{"formula": "In2SiGeO7", "sg": "P2_1, monoclinic", "xc": "GGA-PBEsol", "remark": "doubtful: the cell and its end members may not have kept one structure", "energy of mixing ΔE_mix (reference states: In2Si2O7 and In2Ge2O7, both in space group P21/c) [meV per atom]": 5.432}